DFT results

Q: What does r2SCAN give for Ta_Zn in ZnInGaO4 [R3m]?
A: The net atomic charge of Ta from Bader analysis, defect charge state +3 is 2.91 e.

Q: What does r2SCAN give for Ta_Ga in GaN?
A: The net atomic charge of Ta from Bader analysis, defect charge state +2 is 2.54 e.

Task: estimate the r2SCAN result for Ta_i in ordered Hf0.5Zr0.5O2 [Cmmm].
Answer: net atomic charge of Ta from Bader analysis, defect charge state +5 2.96 e, net atomic charge of Ta from Bader analysis, defect charge state +3 2.33 e, net atomic charge of Ta from Bader analysis, defect charge state +2 1.95 e, net atomic charge of Ta from Bader analysis, defect charge state +1 1.61 e, net atomic charge of Ta from Bader analysis, defect charge state 0 1.29 e and net atomic charge of Ta from Bader analysis, defect charge state -1 1.05 e

Task: estimate the r2SCAN+rVV10 result for Ta_i in 2H-WSe2.
Answer: net atomic charge of Ta from Bader analysis, defect charge state +3 1.60 e, net atomic charge of Ta from Bader analysis, defect charge state +2 1.35 e, net atomic charge of Ta from Bader analysis, defect charge state 0 1.16 e and net atomic charge of Ta from Bader analysis, defect charge state -2 1.18 e

Q: What does r2SCAN give for Ta_i in ordered Ge0.25Si0.75 [P-4m2] (ordered alloy) (remark: this charge state isn't settled; may be far off, from a poor partition)?
A: The net atomic charge of Ta from Bader analysis, defect charge state +2 is 0.97 e and the net atomic charge of Ta from Bader analysis, defect charge state +1 is 0.85 e.

Task: estimate the r2SCAN result for interstitial Ta in bixbyite In2O3 [Ia-3] (remark: this charge state isn't settled).
Answer: net atomic charge of Ta from Bader analysis, defect charge state +5 2.91 e

Task: estimate the r2SCAN result for interstitial Ta in wurtzite InN [P63mc].
Answer: net atomic charge of Ta from Bader analysis, defect charge state +5 2.43 e

Task: estimate the r2SCAN result for Ta_i in GaP (remark: this charge state isn't settled).
Answer: net atomic charge of Ta from Bader analysis, defect charge state +4 1.50 e, net atomic charge of Ta from Bader analysis, defect charge state +2 1.21 e, net atomic charge of Ta from Bader analysis, defect charge state +1 1.07 e, net atomic charge of Ta from Bader analysis, defect charge state 0 0.95 e and net atomic charge of Ta from Bader analysis, defect charge state -1 0.82 e

Q: What does r2SCAN+rVV10 give for Ta_Cd in greenockite (CdS)?
A: The net atomic charge of Ta from Bader analysis, defect charge state +3 is 2.17 e, the net atomic charge of Ta from Bader analysis, defect charge state +2 is 1.96 e and the net atomic charge of Ta from Bader analysis, defect charge state +1 is 1.70 e.

Task: estimate the r2SCAN result for interstitial Ta in WO3 [P21/c].
Answer: net atomic charge of Ta from Bader analysis, defect charge state +5 3.04 e

Task: estimate the r2SCAN result for Ta_i in anatase TiO2.
Answer: net atomic charge of Ta from Bader analysis, defect charge state +5 2.91 e and net atomic charge of Ta from Bader analysis, defect charge state +3 2.49 e

Q: What does r2SCAN+rVV10 give for Ta_i in α-SnO (remark: this charge state isn't settled)?
A: The net atomic charge of Ta from Bader analysis, defect charge state +1 is 2.17 e.

Task: estimate the r2SCAN result for Ta on Ti's site in tetragonal PbTiO3 [P4mm].
Answer: net atomic charge of Ta from Bader analysis, defect charge state +1 2.96 e

Q: What does r2SCAN give for Ta_Ge in Ge (remark: this charge state isn't settled)?
A: The net atomic charge of Ta from Bader analysis, defect charge state +1 is 1.23 e.

Q: What does r2SCAN give for interstitial Ta in monoclinic ZrO2 [P21/c]?
A: The net atomic charge of Ta from Bader analysis, defect charge state +5 is 2.84 e, the net atomic charge of Ta from Bader analysis, defect charge state +4 is 2.58 e, the net atomic charge of Ta from Bader analysis, defect charge state +3 is 2.24 e, the net atomic charge of Ta from Bader analysis, defect charge state +2 is 1.98 e and the net atomic charge of Ta from Bader analysis, defect charge state +1 is 1.65 e.

Task: estimate the r2SCAN result for Ta_Ga in GaAs.
Answer: net atomic charge of Ta from Bader analysis, defect charge state +2 1.57 e, net atomic charge of Ta from Bader analysis, defect charge state +1 1.45 e and net atomic charge of Ta from Bader analysis, defect charge state 0 1.29 e

Task: estimate the r2SCAN result for Ta_Si in 4H-SiC (2a site, CN = 4 (C), d_avg = 1.88 Å).
Answer: net atomic charge of Ta from Bader analysis, defect charge state +1 2.18 e

Q: What does r2SCAN give for Ta_i in beta-Ga2O3?
A: The net atomic charge of Ta from Bader analysis, defect charge state +5 is 3.09 e and the net atomic charge of Ta from Bader analysis, defect charge state +3 is 2.54 e.

Task: estimate the r2SCAN result for Ta_i in hexagonal GeO2.
Answer: net atomic charge of Ta from Bader analysis, defect charge state +5 3.05 e

Q: What does r2SCAN give for Ta_Al in ordered Sc0.125Al0.875N [Cm] (alloy with ordered site occupancy, 2a crystallographic site with 4 adjacent nitrogen atoms, 1.91 Å away on average)?
A: The net atomic charge of Ta from Bader analysis, defect charge state +2 is 2.56 e, the net atomic charge of Ta from Bader analysis, defect charge state +1 is 2.21 e and the net atomic charge of Ta from Bader analysis, defect charge state -2 is 0.98 e.

Q: What does r2SCAN give for Ta_La in A-La2O3 (remark: this charge state isn't settled)?
A: The net atomic charge of Ta from Bader analysis, defect charge state -2 is 1.25 e.

Q: What does r2SCAN give for Ta_i in rutile SnO2 [P42/mnm]?
A: The net atomic charge of Ta from Bader analysis, defect charge state +5 is 2.95 e and the net atomic charge of Ta from Bader analysis, defect charge state +3 is 2.63 e.

Task: estimate the r2SCAN+rVV10 result for Ta on B's site in h-BN [P63/mmc].
Answer: net atomic charge of Ta from Bader analysis, defect charge state +2 2.54 e, net atomic charge of Ta from Bader analysis, defect charge state +1 2.23 e, net atomic charge of Ta from Bader analysis, defect charge state 0 2.00 e, net atomic charge of Ta from Bader analysis, defect charge state -1 1.89 e and net atomic charge of Ta from Bader analysis, defect charge state -2 1.76 e

Q: What does r2SCAN give for Ta_i in α-Si3N4?
A: The net atomic charge of Ta from Bader analysis, defect charge state +4 is 2.32 e, the net atomic charge of Ta from Bader analysis, defect charge state +3 is 1.93 e, the net atomic charge of Ta from Bader analysis, defect charge state +2 is 1.49 e, the net atomic charge of Ta from Bader analysis, defect charge state +1 is 1.08 e, the net atomic charge of Ta from Bader analysis, defect charge state -1 is 0.71 e and the net atomic charge of Ta from Bader analysis, defect charge state -2 is 1.08 e.